DFT results

a substrate-free ZrO2 film 6 cation layers thick, cut parallel to the (010) plane of the monoclinic P21/c crystal (double-sided HF adsorption, 1 per side per 27 Å² cell) was studied in LDA on r2SCAN+rVV10 geometries (remark: not checked against measurements), where its surface energy σ (mean of both faces, relative to the crystal and free HF at 0 K) equals 0.3 J/m², its energy measured from the monoclinic (P21/c) bulk and a reservoir of free HF at 0 K equals 82.4 meV per cation and its total-energy change on adsorption per HF added to the pristine slab (negative if stabilizing) equals -2.149 eV. a substrate-free HfO2 film 6 cation layers thick, cut parallel to the (010) plane of the monoclinic P21/c crystal (double-sided H2O adsorption, 4 per side per 26 Å² cell) was studied in r2SCAN on r2SCAN+rVV10 geometries (remark: the same calculation in r2SCAN+rVV10 missed its lab check), where its surface energy σ (mean of both faces, relative to the crystal and free H2O at 0 K) equals -1.0 J/m² and its total-energy change on adsorption per H2O added to the pristine slab (negative if stabilizing) equals -1.060 eV. Within HSE06 on r2SCAN+rVV10 geometries, a substrate-free Hf0.5Zr0.5O2 film 6 cation layers thick, cut parallel to the (110) plane of the tetragonal P42/nmc crystal (indexed on a 3.6 × 3.6 × 5.2 Å cell, Hf and Zr in alternate planes, at +3% biaxial strain, bare, held to its symmetry) (remark: not checked against measurements; keeps its phase only while its symmetry is held) is found to have a surface energy σ (mean of both faces, relative to the equally strained crystal) of 2.0 J/m², an energy difference ΔE relative to the undeformed monoclinic (P21/c) bulk crystal of 779.0 meV per cation and a magnitude of the vacuum-level offset between the two faces of 0.00 eV.